Calculated properties

According to r2SCAN meta-GGA, orthorhombic CaCo₅P₃ (Cmcm) has an incompressibility of 174 GPa. At the r2SCAN+rVV10 level, tetragonal CsNaSe (P4/nmm) shows a total magnetic moment per atom of 0.0 Bohr magnetons per atom. At the HSE06 hybrid DFT level, Sr2NdRuO6 (P21/c) (remark: 4f levels left out) shows a theoretical electronic band gap of 2.5 eV. According to r2SCAN meta-GGA, orthorhombic ordered Sr₀.₅Ca₀.₅Al₂O₄ (Imm2) has an incompressibility of 97 GPa. According to the RPA on the volume (on r2SCAN's orbitals), monoclinic Al₃Ca₂Cu₇ (P2/m) has a RPA atomic volume of 16.02 Å^3/atom. According to AFQMC on cohesion (against r2SCAN), RbBiO2 (C2/c) has a cohesive energy correction ΔE_coh from AFQMC of 0.04 eV atom⁻¹. At the r2SCAN meta-GGA level, Sc2Fe3Ir (R-3m) shows a shear elastic modulus of 79 GPa and a Young's modulus E of 200 GPa. According to HSE06 hybrid DFT, trigonal AgAsO₆Te (P3̄1c) has a theoretical E_g^dir of 2.11 eV. According to DFT (PBEsol), trigonal ordered Hf₀.₅Zr₁.₅C (P3̄m1) has a total magnetic moment per atom of 0.0 Bohr magnetons per atom. At the r2SCAN meta-GGA level, the (211) surface plane of tetragonal B₂Mo₃ (P4/mbm) shows an E_vac − E_F of 4.4 eV. According to r2SCAN meta-GGA, the (0001) surface plane of rhombohedral K₄P₂Zn (R3̄m) has an E_surf of 0.2 J/m^2. At the r2SCAN meta-GGA level, orthorhombic Al₂H₆K₂O₇ (Aea2) shows a total magnetic moment per atom of 0.0 Bohr magnetons per atom. According to HSE06+TS (on r2SCAN+rVV10's structures), monoclinic As₄S₅ (P2₁/m) (scheme: MBD, parts: molecules) has a HSE06+TS lattice energy of 108.1 kJ/mol. At the G0W0@r2SCAN (with r2SCAN's spin-orbit coupling added) level, monoclinic O₆Sr₂TeZn (C2/m) shows a theoretical smallest direct gap from G0W0 with spin-orbit coupling of 4.12 eV and a smallest vertical gap minus band gap by single-shot GW including spin-orbit effects of 0.00 eV. At the r2SCAN meta-GGA level, the (100) surface of MgGa (I41/a) shows an E_vac − E_F of 3.7 eV. According to r2SCAN meta-GGA, K2NaGaP2 (Ibam) has a theoretical density of 2.54 g/cm³, an energy relative to competing phases of -41 meV atom⁻¹ and an energy of cohesion of 2.67 eV atom⁻¹. In experiments on it, the density is 2.521 g/cm³ (orthorhombic, X-ray density). At the r2SCAN meta-GGA level, orthorhombic Si₂Zr (Cmcm) shows a shear elastic modulus of 101 GPa and a Young's modulus E of 240 GPa. In the lab, Si2Zr (Cmcm) shows a Young's modulus of 270 GPa (orthorhombic). At the r2SCAN+DMFT at 600 K, paramagnetic level, Sr3Ru2O7 (I4/mmm) shows an instantaneous on-site magnetic moment m_inst (DMFT) of 1.816 Bohr magnetons, a long-time local moment from DMFT of 1.17 Bohr magnetons and a DMFT gap in the paramagnetic phase of 0.0 eV. At the r2SCAN meta-GGA level, cubic OsTi₃ (Fm3̄m) shows a volume of 16 Å^3/atom. According to r2SCAN+rVV10, tetragonal ordered GaSb₀.₅P₀.₅ (P4̄m2) has a total magnetic moment per atom of 0.0 Bohr magnetons per atom. According to r2SCAN+rVV10, PbI2Cl2 (C2/c) has a theoretical density of 4.75 g/cm³, an energy relative to competing phases of 325 meV atom⁻¹ and an energy of cohesion of 2.28 eV atom⁻¹. At the r2SCAN meta-GGA level, orthorhombic Au₂O₃ (Fdd2) shows a total magnetic moment per atom of 0.0 Bohr magnetons per atom. According to r2SCAN meta-GGA, tetragonal ordered Sc₃.₅In₁.₅N (I4/mmm) has a shear elastic modulus of 49 GPa and a Young's modulus E of 126 GPa. At the r2SCAN meta-GGA level, the (111) surface plane of triclinic CoCuLa₃ (P1̄) (without spin polarization) shows an E_surf of 0.8 J/m^2.